When Mg2Rh2Si [P4/mbm] is calculated with r2SCAN, the density is 5.893 g/cm³, the mean distance to the nearest neighbour is 2.452 Å, the lattice constant a is 6.090 Å, the lattice constant c is 4.293 Å and the mean distance from Rh to its 3 nearest neighbours is 2.416 Å.

When a (1 0 0)-oriented surface of LaPdSb2 [P4/nmm] (8.9 Å thick) is calculated with PBEsol, the surface energy is 0.93 J/m².

We ran PBEsol on a (10-10)-oriented surface of Ti2Al [P-62m] (17.3 Å thick) and found that its work function is 3.46 eV.

We ran PBEsol on a film with its surfaces parallel to the (110) planes of ordered Mg0.8Zn0.2Ag (t ≈ 9 Å, outermost Mg atoms replaced with Cd) and found that its mean distance to the nearest neighbour is 2.770 Å, its height between the outermost atoms is 7.121 Å and its distance from a replaced site to the nearest atom of the rest of the film is 2.835 Å.

We ran PBEsol on a film with its surfaces parallel to the (110) planes of FeP4 (iron tetraphosphide) (~9 Å thick) and found that its lattice constant a is 5.470 Å, its lattice constant b is 5.632 Å, its mean distance to the nearest neighbour is 2.161 Å and its height between the outermost atoms is 7.958 Å.

We ran rev-vdW-DF2 on a (0 0 1)-oriented surface of TaPt [Pmma] (5.0 Å thick) and found that its work function is 4.49 eV.

When a (1 0 0)-oriented surface of NdRh2Ge2 [I4/mmm] (8.2 Å thick) is calculated with PBEsol, the surface energy is 1.65 J/m².

When a sulfur-for-selenium substitution in a sheet of GaSe (gallium monoselenide) (substitution level 1/18) is calculated with WC, the ionization potential is 5.61 eV.